DFT results

Compound, Symmetry, Theory, Formation energy [eV per atom]
AgZr₅, P4/mmm, r2SCAN meta-GGA, -0.01
GaAgNaCl₅, C2/c, r2SCAN+rVV10, -1.37
ZnFeSc₂C, P4/mmm, r2SCAN meta-GGA, -0.43
Cr₂Na₂SiS₆, C2/m, r2SCAN meta-GGA, -1.12